[PBEsol with a finer k-mesh on r²SCAN+rVV10 geometries] orthorhombic (Pca2_1) Hf0.5Zr0.5O2(001) ferroelectric capacitor with N-terminated TiN(111) electrodes at zero bias, film of 8 cation layers, ordered alloy, rock-salt TiN strained to the film lattice, abrupt monodomain model, polarization zero in cubic fluorite, O deficit of 1/2 per outermost cation at the top interface, polarization pointing away from the top interface (remark: not checked against measurements; an electrode reconstructed in the reference capacitor; includes any change in the interface's reconstruction): energy change from the stoichiometric interface (relative to O2 at 0 K, uncorrected) = 1.58 eV per O removed
[PBEsol with a finer k-mesh on r²SCAN+rVV10 geometries] Pt(111)/Pca2_1-Hf0.5Zr0.5O2(111)/Pt(111) junction in short circuit, 6 cation planes thick, ordered alloy, fcc Pt strained to fit the film, abrupt single-domain model, polarization counted from cubic fluorite, with 1/2 O removed for each outermost cation at its top interface, polarized away from the top interface (remark: not checked against measurements; an electrode reconstructed in the reference capacitor; includes any change in the interface's reconstruction): energy change from the stoichiometric interface (relative to O2 at 0 K, uncorrected) = 2.28 eV per O removed